DFT (PBEsol) predicts that Ta3TiC2Pb2 (#156) (remark: without LO-TO splitting) has a highest zone-center phonon of 670 cm⁻¹.
DFT (PBEsol) predicts that CoAgCu2Al6 (#156) (remark: without LO-TO splitting) has a highest zone-center phonon of 370 cm⁻¹.
DFT (PBEsol) predicts that Ca3Fe2O4Cl2 (#139) (remark: without LO-TO splitting) has a highest zone-center phonon of 571 cm⁻¹.
PET-OMat-S (machine-learned potential) gives Sr3As2 (strontium arsenide) (#43) (remark: without LO-TO splitting) a highest zone-center phonon of 164 cm⁻¹.